Q: What does DFT-PBEsol give for the (11-20) facet of hexagonal KHBr₂ [#194] (10.2 Å slab)?
A: The electron affinity is 2.0 eV.

Task: estimate the DFT-HSE06 result for the (11-20) facet of hexagonal RbAuTe [#194] (9.4 Å slab).
Answer: electron affinity 2.2 eV

Q: What does WC give for the (100) facet of orthorhombic NaCaClBr₂ [#63] (6.2 Å slab)?
A: The electron affinity is 1.8 eV.

Task: estimate the DFT-HSE06 result for the (11-20) facet of trigonal NaRhS₂ [#164] (7.2 Å slab).
Answer: electron affinity 3.9 eV

Q: What does r2SCAN+D3(BJ) give for a 2D form of monoclinic Ga₂Se₅ [#12] (2 layers thick)?
A: The electron affinity is 3.9 eV.

Q: What does DFT (LDA) give for the (010) facet of monoclinic ordered LiBr₀.₅I₀.₅ [#8] (10.8 Å slab)?
A: The electron affinity is 2.2 eV.

Q: What does DFT (LDA) give for the (010) facet of monoclinic Tl₂Cu₂ZrS₄ [#12] (3.7 Å slab)?
A: The electron affinity is 4.5 eV.

Q: What does TASK give for the (001) facet of tetragonal K₂CdSnS₄ [#121] (13.4 Å slab)?
A: The electron affinity is 4.8 eV.

Task: estimate the DFT-PBEsol result for a thin film exposing the (11-20) face of GdCuO₂ (approximately 7 Å thick, indexed in the ordered unit cell, with Co on the outermost Gd sites).
Answer: electron affinity 4.9 eV

Q: What does DFT-PBEsol give for a 2D form of titanium dibromide?
A: The electron affinity is 4.0 eV.

Task: estimate the DFT-PBEsol result for the (11-20) facet of rhombohedral zinc selenide [#160] (8.0 Å slab).
Answer: electron affinity 3.7 eV
In experiments on ZnSe (F-43m), the electron affinity is 4.09 eV (300 K).

Task: estimate the PBEsol+D3(BJ) result for the (010) facet of monoclinic MgBi₂O₄ [#12] (8.4 Å slab).
Answer: electron affinity 3.2 eV

Task: estimate the DFT-HSE06 result for the (101) facet of tetragonal silver tantalate (9.6 Å slab).
Answer: electron affinity 3.6 eV

Q: What does PBEsol+SOC give for the (11-20) facet of rhombohedral KGdS₂ [#166] (4.0 Å slab)?
A: The electron affinity is 3.1 eV.

Task: estimate the DFT-r2SCAN result for the (101) surface of TlAlPo2 [I4/mcm] (10.7 Å film).
Answer: electron affinity 3.6 eV

Q: What does DFT-PBEsol give for a thin film exposing the (11-20) face of Rb₂K₂BeAs₂ (approximately 8 Å thick, indexed in the ordered unit cell, with Fe on the outermost Be sites)?
A: The electron affinity is 2.4 eV.